[HSE06@PBE] PbCdTe2 in R3m, sheet, 2 layers (remark: doubtful: the k-mesh, or the interpolation on it, may be too coarse): ionisation energy = 5.67 eV
[HSEsol] t-ZrO2: calculated Eg (direct) = 5.714 eV; vs experimental value: ZrO2 (tetragonal, P42/nmc): smallest direct gap 5.87 eV (film, nanostructure, 5 nm layers in Al2O3 nanolaminate, Al2O3 absorption subtracted, optical transmission and reflection)
[MACE-MPA-0 (machine-learned potential)] CuPt-ordered Ga2PAs in R3m, #160, (11-20) facet, 3.9 Å thick film: surface energy γ = 0.58 J/m2
[DFT-PBEsol] ZnHg5Te6 in P1, #1: volume per atom = 29.2 Å3/atom
[DFT-PBEsol] InAlAs2 in P3m1, #156, (11-20) facet, 8.3 Å thick film: ionisation energy = 5.31 eV
[DFT-PBEsol] bct In, (001) facet, 11.3 Å thick film: density of states within about 0.2 eV of the Fermi energy = 0.500 states/eV per atom
[r2SCAN+rVV10] 2H-AlP, (10-10) facet, 16.7 Å thick film: electron affinity = 3.80 eV
[revPBE] Au, (311) facet, 13.8 Å thick film: density of states within about 0.2 eV of the Fermi energy = 0.241 states/eV per atom
[PW91] CaAl2Si2 in P-3m1, Ga substituting for Si, 25% Ga: density of states within about 0.4 eV of the Fermi energy = 0.221 states/eV per atom
[HSE06@PBE] Ca2NI in R-3m, #166, (11-20) facet, 3.8 Å thick film: electron affinity = 1.77 eV
[DFT-PBEsol] WMoS2Se2, 2D slab, biaxial strain ε∥ = +2.25%: lattice constant a = 3.276 Å, b = 5.672 Å, thickness between the outermost atoms = 3.310 Å
[PET-OMat-S (machine-learned potential)] Co2NiGe in Fm-3m, #225, (110) facet, 5.9 Å thick film: surface energy γ = 1.69 J/m2